Calculated properties

[DFT-r2SCAN] SrPF (space group Cmcm): real relative permittivity (n² − k²) at 633 nm = 0.02, optical dielectric constant (imaginary part, 633 nm) = 0.42